DFT results

When ZrCo2P2 (space group P-3m1) (+2% uniaxial strain along [11-20]) is calculated with r²SCAN (remark: without LO-TO splitting), the highest optical phonon frequency at Γ is 401 cm^-1.
When intermetallic Zr₂CoNi (space group P2₁/m, #11) is calculated with r²SCAN (remark: without LO-TO splitting), the highest optical phonon frequency at Γ is 220 cm^-1.
When intermetallic BaAgZnIn (space group R3m, #160) is calculated with GGA-PBEsol (remark: without LO-TO splitting), the highest optical phonon frequency at Γ is 165 cm^-1.
We ran r2SCAN+D3(BJ) on MgVI₄ (magnesium vanadium iodide) (space group R3̄m, #166) (+2.4% uniaxial strain along [11-20]) (remark: without LO-TO splitting) and found that its highest optical phonon frequency at Γ is 279 cm^-1.